First-principles data

We ran SevenNet-l3i5 (machine-learned potential) on Ru₃CaBa₂O₉ [R-3m, #166] and found that its minimum optical phonon frequency ω_min at the Γ point (imaginary modes negative) is -186.5 cm^-1.
When Al₂SeSCl₂ [Pm, #6] is calculated with rev-vdW-DF2, the minimum optical phonon frequency ω_min at the Γ point (imaginary modes negative) is 69.72 cm^-1, the absorption edge at α = 10 μm⁻¹ is 4.214 eV, the power reflection coefficient at 589 nm is 14.50 %, the 589 nm refractive index is 2.230, the imaginary refractive index (589 nm) is 0.000 and the 193 nm refractive index is 1.940.
We ran PET-OMAD-S (machine-learned potential) on B2 GaRu [Pm-3m, #221] (+1.5% biaxial strain parallel to (001), zero out-of-plane strain) and found that its minimum optical phonon frequency ω_min at the Γ point (imaginary modes negative) is 203.7 cm^-1.
When Sn₃TiS₄Te₄ [C2, #5] is calculated with PET-MAD-S 1.6 (machine-learned potential), the minimum optical phonon frequency ω_min at the Γ point (imaginary modes negative) is 46.16 cm^-1.